optB88-vdW//r2SCAN+rVV10 predicts that the reaction HfCl4 → HfCl3* + Cl* at a full inhibitor layer of imidazole (bound by imidazole → C3H3N2* + ½ H2; 6.1 per nm²) on clean W(110) (surface cell area 1.48 nm²) (remark: not checked against measurements; the inhibitors move aside, over an unknown barrier) has a transition-state energy (relative to the separated reactants) of 0.63 eV, an activation barrier (from the adsorbed state) of 1.76 eV, a shift of the transition-state energy by the inhibitor (inhibited less uninhibited surface, each at its best site) of 3.08 eV and a reaction energy (from the separated reactants to the adsorbed products) of 0.59 eV.

r2SCAN+rVV10 gives the reaction HfCp(OMe)3 → Hf(C5H5)(OMe)2* + OMe* (HfCp(OMe)3 = (cyclopentadienyl)trimethoxohafnium) at a full inhibitor layer of aniline (bound by aniline → C6H6N* + ½ H2; 5.4 per nm²), less one molecule per cell, on clean Cu(111) (surface cell area 1.48 nm²) (remark: not checked against measurements; a structure isn't fully relaxed; from a constrained structure, not a true saddle) a transition-state energy (relative to the separated reactants) of 2.20 eV, an activation barrier (from the adsorbed state) of 2.83 eV and a shift of the transition-state energy by the inhibitor (inhibited less uninhibited surface, each at its best site) of 2.95 eV.

optB88-vdW//r2SCAN+rVV10 gives the reaction RuO4 → RuO4* (between the inhibitors) at a full inhibitor layer of butanoic acid (bound by nPrCOOH → C4H7O2* + ½ H2; 6.3 per nm²), less one molecule per cell, on clean Ru(0001) (surface cell area 1.57 nm²) (remark: not checked against measurements; the inhibitors move aside, over an unknown barrier; the top may be a constrained point on the way into the layer) a transition-state energy (relative to the separated reactants) of -0.19 eV.

r2SCAN+rVV10 gives the reaction [C4H9S]* + WOCl4 → Cl* + [C4H9S]WOCl3 at a full inhibitor layer of butanethiol (bound by BuSH → C4H9S* + ½ H2; 5.6 per nm²) on clean TiN(100) (surface cell area 1.78 nm²) (remark: not checked against measurements; from a constrained structure, not a true saddle; the reference layer relaxed to a lower form; the top may be a constrained point on the way into the layer) a transition-state energy (relative to the separated reactants) of 1.08 eV.

optB88-vdW//r2SCAN+rVV10 predicts that the reaction O-H* + ZnEt2 → O-ZnEt* + C2H6 (ZnEt2 = diethylzinc) at a full inhibitor layer of butanethiol (bound by BuSH + OH* → C4H9S* + H2O; 3.3 per nm²) on amorphous HfO2 with 6.7 OH per nm² (1.19 nm² cell) (remark: not checked against measurements; one patch of a glass that a learned potential made) has a transition-state energy (relative to the separated reactants) of -0.22 eV, an activation barrier (from the adsorbed state) of 0.47 eV, a shift of the transition-state energy by the inhibitor (inhibited less uninhibited surface, each at its best site) of 0.08 eV, a reaction energy (from the separated reactants to the adsorbed products) of -1.70 eV and a reaction energy (from the separated reactants to the separated products) of -1.45 eV.

optB88-vdW//r2SCAN+rVV10 predicts that the reaction O-H* + SiH2I2 → O-SiHI2* + H2 at a full inhibitor layer of (dimethylamino)trimethylsilane (bound by SiMe3(NMe2) + H* → SiC3H9* + C2H7N; 2.8 per nm²), less one molecule per cell, on OH-terminated amorphous SiO2 (4.1 OH nm⁻²) (surface cell area 1.45 nm²) (remark: not checked against measurements; a higher saddle may lie on the way; an unconfirmed saddle; one patch of a glass that a learned potential made; the slab has a lower form) has a transition-state energy (relative to the separated reactants) of 1.24 eV, an activation barrier (from the adsorbed state) of 1.91 eV and a shift of the transition-state energy by the inhibitor (inhibited less uninhibited surface, each at its best site) of 0.70 eV.